Task: estimate the HSE06 result for an O vacancy near the interface of orthorhombic HfO$_{2}$(100) on amorphous SiO$_{2}$ (d = 2.1 Å from interface 2 into a-SiO$_{2}$, local coordination 2 × Si) (remark: one site in one model; a metastable level; not converged with the cell's size; this method missed its lab check; includes rebonding).
Answer: vertical charge transition level (+2 → +1, at the charge-+2 geometry) above the valence band edge of orthorhombic HfO$_{2}$ 5.67 eV, Franck-Condon shift in the final state of the +2 → +1 charge transition 3.24 eV and mass-weighted displacement ΔQ between charge states +2 and +1 19.9 amu^½ Å

Q: What does HSE06 give for an O vacancy near the interface of orthorhombic HfO$_{2}$(100) on amorphous Al$_{2}$O$_{3}$ (d = 5.1 Å from interface 2 into a-Al$_{2}$O$_{3}$, local coordination 3 × Al) (remark: one site in one model; a metastable level; this method missed its lab check; includes rebonding)?
A: The vertical charge transition level (+1 → 0, at the charge-+1 geometry) above the valence band edge of orthorhombic HfO$_{2}$ is 4.84 eV, the Franck-Condon shift in the final state of the +1 → 0 charge transition is 1.60 eV, the vertical charge transition level (0 → +1, at the charge-0 geometry) above the valence band edge of orthorhombic HfO$_{2}$ is 1.03 eV, the Franck-Condon shift in the final state of the 0 → +1 charge transition is 2.22 eV and the mass-weighted displacement ΔQ between charge states +1 and 0 is 4.5 amu^½ Å.